First-principles data

At the PBEsol level, Rb1 Rh1 Te2 (R-3m) shows a calculated Eg^dir of 0.578 eV. At the MACE-MPA-0 (machine-learned potential) level, ordered ZnS0.5Te0.5 (P3m1) (+2% uniaxial strain parallel to [11-20]) shows a lowest Γ-point phonon frequency excluding acoustic modes (imaginary reported as negative) of 30.28 cm^-1. According to r2SCAN, BaSr3Br4I4 (I4mm) (remark: doubtful: the cell and its end members may not have kept one structure) has a mixing energy relative to BaBrI and SrBrI in the P4/nmm structure of 4.234 meV per atom. According to HSE06, B1 Na1 O4 Ti1 (I-4) has a calculated Eg^dir of 6.032 eV. At the r2SCAN level, cubic perovskite cesium magnesium trichloride (at 4 GPa) (remark: without LO-TO splitting) shows a top zone-centre optical mode of 304 cm^-1. At the HSE06 level, As1 Ga1 Na1 (C2/m) (at 1.5 GPa) shows an a-axis lattice constant of 9.691 Å, a lattice parameter b of 3.965 Å, a lattice parameter c of 7.148 Å, a crystal density of 4.117 g/cc, an avg. NN distance rNN of 2.634 Å and a shortest Na nearest-neighbour distance of 2.896 Å. According to HSE06, C1 Ga1 O1 Y1 (R-3m) (keeping the YAlCO lattice) has a calculated Eg^dir of 2.616 eV. At the PBEsol level, C4 Hf1 Si1 Zr2 (P3m1) ((11-20) plane strained biaxially by -0.75%) (remark: doubtful) shows a static relative permittivity of 22.0. According to PBEsol, Mg1 Pt2 Ti1 (P4/mmm) has a near-Fermi-level density of states (DOS, window half-width ≈ 0.2 eV) of 0.594 states/eV per atom, a degree of spin polarisation around EF of 0.36 %, an arithmetic mean of the Voigt and Reuss shear moduli of 80.75 GPa, an isotropic Young's modulus in the Voigt–Reuss–Hill (VRH) scheme of 206.9 GPa, an elastic stiffness c11 of 265.1 GPa and an elastic stiffness c12 of 90.58 GPa. At the PBEsol level, Al1 B2 Ga1 N4 (Cm) shows an effective mass of electrons of 0.74 m_e. At the r2SCAN level, Sr3CaN2F2 (R-3m) shows a maximum phonon frequency at Γ (simulation cell) of 481.9 cm^-1. According to GFN1-xTB (tight binding), Al1 Ga1 In1 P3 (P3m1) ((0001) plane strained biaxially by +1.5%) has a strain energy per atom of 4.145 meV per atom and a direction-averaged in-plane stress σip (positive for tension) of 1.920 GPa.